First-principles data

| Compound | Space group | Case | Method | Result |
|---|---|---|---|---|
| ordered Ge0.75Si0.25 | P3m1 | - | PBEsol | lattice constant a 3.967 Å; lattice constant c 13.00 Å |
| Sn3S4Se2 | Cm | two-dimensional (2D) nanosheet, 2-layer | HSE06@PBE | calculated smallest direct gap 1.592 eV |